Computed values

orthorhombic Sr₂Al₃Si₄ in Cmce, no. 64 by r²SCAN -> number of electrons in occupied 3p states per Al atom 2.1, normalized first moment of the occupied Al 3p projected density of states about EF -4.17 eV, number of electrons in occupied 3p states per Si atom 3.1, normalized first moment of the occupied Si 3p projected density of states about EF -2.61 eV
cubic CaPt₃O₄ in Pm-3n, no. 223 by r²SCAN -> unscreened Drude plasma frequency ħω_p 1.73 eV, solar absorptivity of the opaque material 60 %, luminous transmittance of a 10 nm thick film 43 %, mean imaginary dielectric constant ε₂ due to interband transitions at wavelengths of 800 to 2500 nm 16
cubic CoZr₆Cl₁₅ in Im-3m, no. 229 by r²SCAN -> rate of change of the band gap with pressure -41.3 meV/GPa, calculated slope of Eg versus the natural logarithm of volume 1.36 eV, calculated change in the smallest direct energy gap per unit volumetric strain 1.36 eV, bulk modulus (K) 33.0 GPa
SrPdBi in Pnma by r²SCAN+rVV10 -> real permittivity ε′ at 633 nm 6.2, imaginary part of the dielectric function at 633 nm 6.4
monoclinic terbium oxyhydroxide by r²SCAN shifted to the HSE06 gap -> static refractive index n(0) 1.84, electronic part of the relative permittivity (εel) 3.39, refractive index at a wavelength of 589 nm 1.86, zero-frequency electronic birefringence Δn(0) 0.050, Δn(589 nm) 0.052, V-number 51
SrMnAs2 in P4/nmm by r²SCAN -> average volume per atom 23.2 Å³/atom
triclinic BaGaB₄O₈(OH)·H₂O in P-1, no. 2 by r²SCAN -> number of electrons in occupied 1s states per H atom 0.4, H 1s-band center vs. VBM (occupied states) -6.35 eV, number of electrons in occupied 2p states per B atom 1.1, B 2p-band center vs. VBM (occupied states) -4.62 eV, number of electrons in occupied 2p states per O atom 5.0, O 2p-band center vs. VBM (occupied states) -2.78 eV
rhombohedral Y₂NS in R3m, no. 160 by r²SCAN -> first-neighbor distance r(Y–N) 2.40 Å, first-neighbor distance r(Y–S) 2.81 Å
Cs2ZnNp2S6 in C2/m by r²SCAN+rVV10 -> b-axis electron effective mass 3.9 m₀, electron m* (∥ a) 11 m₀
ZrAuSn2 in P4/nmm by r²SCAN -> Vzz at the Zr nucleus -1.83 ×10²¹ V/m², asymmetry parameter η of the Zr EFG tensor 0.00, abs(CQ) for Zr 7.80 MHz, highest zero-field quadrupole resonance frequency of the Zr nuclei 2.34 MHz
tetragonal ScMgHfAg in P4mm, no. 99 by r²SCAN -> real permittivity ε′ at 633 nm -11, imaginary part of the dielectric function at 633 nm 21
PtAgAu4 in Cmmm by r²SCAN -> ρλ product along the least favorable axis 14.1 ×10⁻¹⁶ Ω m²